DFT results

Compound  Space group  System  Theory  Result
delafossite CuInO2 (01-12) surface  -  -  r²SCAN+rVV10  surface energy 0.97 J/m²
Br2 Cl7 H4 K11 O24 Pt4 S8  P1, no. 1  NSP calculation  DFT (r2SCAN)  volume 19.1 Å³ per atom
Gd7 O32 Ta8 Zr1  C2, no. 5  -  DFT (r2SCAN)  shear modulus 73 GPa; Young's modulus 189 GPa
Ge1 O12 Sr4 Ti3  P4/m, no. 83  -  DFT (r2SCAN)  formation energy -3.21 eV per atom
C1 Se1 Ta2 (0001) surface  P-3m1, no. 164  -  DFT (r2SCAN)  work function 5.15 eV
Al2 Cu1 Li1 S4  Pmn2_1, no. 31  Ni substituting for Cu  the study of a defect (r²SCAN, along one configuration coordinate)  room-temperature width of the acceptor's emission band 0.32 eV; defect's Huang-Rhys factor 6.5
Pd2 Ta1  I4/mmm, no. 139  -  DFT (r2SCAN)  shear modulus 63 GPa; Young's modulus 174 GPa
Cs2Mg25H52  C2/m  -  r²SCAN+rVV10  volume 11.0 Å³ per atom
La6 O8 Te5 Th2  I4/mmm, no. 139  face: (1 0 4)  DFT (r2SCAN)  share of the equilibrium shape on its main form of face 85 %; flatness of the equilibrium shape 10.56; elongation of the equilibrium shape 1
ordered Ga0.2Al0.8N  P2_1, no. 4  -  r²SCAN+rVV10  volume 10.6 Å³ per atom
B-type Nd2O3 (110) surface  C2/m, no. 12  -  r²SCAN+U  surface energy 1.09 J/m²
Co4 Pt23  P-31m, no. 162  -  DFT (r2SCAN)  bulk modulus 252 GPa
Pt2 S3 Tl1 (0001) surface  P-3m1, no. 164  -  r²SCAN+rVV10  ionization potential 5.22 eV
Al2CmN3  Cmc2_1, no. 36  -  DFT (r2SCAN)  volume 12.8 Å³ per atom
Au2 C1 Ti2  P-3m1, no. 164  -  DFT (r2SCAN)  density 11.32 g/cm³; energy above competing phases 42 meV/atom; cohesive energy 5.41 eV/atom; states at Fermi level 0.43 per eV per atom
Ge2 Ni3 Si1  P2_1/c, no. 14  -  DFT (r2SCAN)  shear modulus 74 GPa; Young's modulus 192 GPa